DFT results

TiBa$_2$O$_4$ (Pnma) was studied in r2SCAN, where its computed band gap E$_g$ equals 3.73 eV. Within HSE06, Mg$_8$AgLu$_2$LiS$_{12}$ (F222) is found to have a computed band gap E$_g$ of 3.37 eV. In$_2$La$_5$Ba (P4/mmm) was studied in r2SCAN, where its computed band gap E$_g$ equals 0.00 eV. RhBi3 (Pnma) was studied in r2SCAN+D4, where its computed band gap E$_g$ equals 0.00 eV. Experimentally, it has a band gap of 0 eV (NiB3 type, orthorhombic, a metal, no gap). Within HSE06, Zn2PtO4 (Cmmm) is found to have a computed band gap E$_g$ of 3.13 eV. SnGeTe2 (Pmc21) was studied in HSE06 with spin-orbit coupling, where its computed band gap E$_g$ equals 0.42 eV. Within HSE06, NbMg$_2$O$_2$F$_3$ (Pmn2$_1$) is found to have a computed band gap E$_g$ of 2.38 eV. Within HSE06, PdSr$_2$O$_3$ (Immm) is found to have a computed band gap E$_g$ of 2.04 eV. Within HSE06, Sn$_6$FeMn$_2$Zn$_3$N$_{12}$ (I$\bar{4}$) is found to have a computed band gap E$_g$ of 0.00 eV. delafossite CuPrO$_2$ was studied in r2SCANh (remark: 4f levels left out), where its computed band gap E$_g$ equals 3.52 eV. Within HSE06, Sn$_2$ZrO$_6$ (Pnnm) is found to have a computed band gap E$_g$ of 3.61 eV. Within r2SCAN, ZnPb$_3$O$_4$ (P$\bar{4}$3n) is found to have a computed band gap E$_g$ of 0.00 eV. PbCO3 (P3221) was studied in HSE06, where its computed band gap E$_g$ equals 4.87 eV. As measured, PbCO3 (Pnma) has a band gap of 4.4 eV. SiS2F12 (R-3) was studied in optB86b-vdW, where its computed band gap E$_g$ equals 4.96 eV. Within HSEsol, wurtzite AlAs is found to have a computed band gap E$_g$ of 2.33 eV. Experimentally, AlAs (zincblende, F-43m) has a band gap of 2.15 eV (298 K). Tl2GaGe2Si2BO12 (I-4) was studied in HSE06, where its computed band gap E$_g$ equals 5.37 eV. Within HSE06, RuRb$_4$F$_6$ (R$\bar{3}$c) is found to have a computed band gap E$_g$ of 3.52 eV. Within DD-r2SCANH with spin-orbit coupling, GaRbCs$_2$OS$_2$ (P2$_1$/c) is found to have a computed band gap E$_g$ of 5.05 eV. Within HSE06, Na2PrIO6 (P21/c) (remark: 4f levels left out) is found to have a computed band gap E$_g$ of 4.44 eV. Within r2SCAN, Co$_{10}$Mn$_{13}$B$_6$ (Fm$\bar{3}$m) is found to have a computed band gap E$_g$ of 0.00 eV. SnMg$_2$GeN$_4$ (Pmn2$_1$) was studied in DD-r2SCANH with spin-orbit coupling, where its computed band gap E$_g$ equals 3.30 eV. NbYN$_2$ (I4$_1$/amd) was studied in HSE06, where its computed band gap E$_g$ equals 0.00 eV. Within HSE06, InSbSe (Pnma) is found to have a computed band gap E$_g$ of 1.18 eV. Sn$_4$CaTe$_5$ (P4/mmm) was studied in r2SCAN+rVV10, where its computed band gap E$_g$ equals 0.17 eV.